DFT results

Within r2SCAN, the (11-20) surface of Ba2N (R-3m) (9.9 Å film) (remark: doubtful: it includes the strain energy of another functional's geometry) is found to have a surface energy of 0.3 J/m². Within PBEsol, a Ni atom occupying a Mn lattice site (NiMn) in MnFeSi2 (No. 225) (on 1 of 8 sublattice sites) is found to have a substitution energy of -0.3 eV. Within WC, CsCl-type CoSi (No. 221) is found to have a density of states within about 0.4 eV of the Fermi level of 0.681 states/eV per atom, a spin polarisation near the Fermi level of -36.91 % and a largest spin moment on one atom of 0.477 μB. MnAl (110) (No. 221) (18.5 Å slab) was studied in HSE06, where its work function equals 4.2 eV. Within PET-OMAD-S (machine-learned potential), Sc5SiSe4 (No. 87) is found to have a shear modulus (Hill average) of 46.67 GPa, a Young's modulus (Hill average) of 117.8 GPa, an elastic constant C11 of 175.4 GPa, an elastic constant C12 of 43.57 GPa, an elastic constant C13 of 23.06 GPa and an elastic constant C33 of 212.7 GPa. Within rMS-RPBEl, CaCoNiSi2 (I-4m2) is found to have a density of states within about 0.2 eV of the Fermi level of 0.689 states/eV per atom. Within HSE06, an Au atom occupying an Ag lattice site (AuAg) in W4Ag (No. 87) (on 1 of 5 sublattice sites) is found to have a density of states within about 0.4 eV of the Fermi level of 0.562 states/eV per atom. A Sb atom occupying a Si lattice site (SbSi) (6-fold site) in Sn2GeSi3N8 (No. 12) (on 1 of 6 sublattice sites) was studied in r²SCAN+D3(BJ), where its substitution energy equals 4.5 eV. Within PBEsol, TiMoSi (Pnma) is found to have a formation energy of -0.7 eV per atom. Within HSE06, a P atom occupying a Si lattice site (PSi) in HfSiC2 (No. 115) (on 1 of 8 sublattice sites) is found to have a theoretical gap between filled and empty levels of 0.000 eV. Within r2SCAN, a Ga atom occupying a Ti lattice site (GaTi) in CdI2-type TiTe2 (on 1 of 9 sublattice sites) (remark: doubtful: it includes the strain energy of another functional's geometry) is found to have a substitution energy of 2.5 eV. Y2ScH3I6 (No. 8) was studied in HSE06+D3(BJ), where its bulk modulus equals 33 GPa. Within HSE06, Sc5PdGa4 (P4/mmm) (remark: doubtful: it includes the strain energy of another functional's geometry) is found to have a formation energy of -0.7 eV per atom. Within PBEsol+DMFT, an In atom occupying a Si lattice site (InSi) in Fe5Al2Si (No. 69) (on 1 of 4 sublattice sites) is found to have a largest lasting moment of a d shell in the paramagnet of 2.095 μB and a largest instantaneous moment of a d shell of 2.456 μB. The (100) surface of Ga5Al7 (C2/m) (13.1 Å film) was studied in PBEsol (remark: doubtful), where its density of states within about 0.2 eV of the Fermi level equals 0.362 states/eV per atom. A thin film exposing the (111) face of Pt (roughly 9 Å in thickness, outermost Pt sites occupied by Co) was studied in r2SCAN, where its density of states within about 0.2 eV of the Fermi level equals 1.046 states/eV per atom, its spin polarisation near the Fermi level equals -66.51 % and its largest spin moment on one atom equals 2.114 μB. Within PBEsol, AlGaNb2O8 (P-1) is found to have a volume of 10 Å³ per atom. HfPt2S2Se4 (No. 12) was studied in HISS+SOC, where its theoretical smallest direct gap equals 2.050 eV and its hole mass (harmonic mean over directions) equals 0.565 m_e. Within HSE12s, YLu7C3N (No. 8) is found to have a theoretical band gap of 0.0 eV. An As atom occupying a S lattice site (AsS) (site 1 of 5) in Cd2Zn5S5Te2 (No. 160) (on 1 of 15 sublattice sites) was studied in r2SCAN, where its theoretical gap between filled and empty levels equals 0.000 eV. Within rVV10, a Cu atom occupying a Zr lattice site (CuZr) in 1T-ZrTe2 (on 1 of 9 sublattice sites) is found to have a substitution energy of 3.6 eV. A neutral Hf vacancy (VHf) in Sc2HfSiO7 (No. 8) (44 atoms per supercell) was studied in BLYP, where its net spin moment of the cell equals 4 μB and its largest spin moment on one atom equals 0.690 μB. Within PBEsol, SrMg2Y (110) (No. 123) (8.4 Å slab) is found to have a surface energy of 0.8 J/m². TlF3 (010) (No. 62) (3.5 Å slab) was studied in r2SCAN, where its theoretical smallest direct gap equals 3.095 eV. A neutral Au vacancy (VAu) in Ni2AuInSb (No. 156) (45 atoms per supercell) was studied in HSE06, where its density of states within about 0.4 eV of the Fermi level equals 0.337 states/eV per atom. Within PBEsol, an Al atom occupying a Ga lattice site (AlGa) in SrGaSi (No. 187) (on 1 of 8 sublattice sites) is found to have a density of states within about 0.4 eV of the Fermi level of 0.369 states/eV per atom. Within r2SCAN, CuGa2S3I (P1) (remark: doubtful) is found to have a hole mass (harmonic mean over directions) of 1.188 m_e. Within HSE06, a neutral Ba vacancy (VBa) in BaZn3Ga (No. 107) (25-atom supercell, elemental reference states) (remark: doubtful: it includes the strain energy of another functional's geometry) is found to have a formation energy of 2.9 eV. Within r²SCAN-L, CoPt2Ni (R-3m) is found to have a density of states within about 0.2 eV of the Fermi level of 1.134 states/eV per atom, a mean Fermi velocity of 3.439 10⁵ m/s, a spin polarisation near the Fermi level of -67.07 % and a largest spin moment on one atom of 1.958 μB. A N atom occupying a S lattice site (NS) (site 4 of 4) in Y2MnS4 (No. 36) (on 1 of 16 sublattice sites) was studied in HSE06 (remark: not the ground state), where its substitution energy equals 3.1 eV. Within GAM, Pt2NiCuAl6 (010) (No. 8) (8.3 Å slab) is found to have a work function of 4.5 eV. Ag3Cu7 (No. 47) was studied in PET-OMAD-S (machine-learned potential), where its formation energy equals 0.0 eV per atom.